Q: What does HSE12s give for triclinic Al2As2Ga4PSb3 (P1) (remark: doubtful: it includes the strain energy of another functional's geometry)?
A: The alloy formation enthalpy from the R3 parent compounds Ga4Al2PAs5 and Ga4Al2PSb5 is 21.01 meV per atom.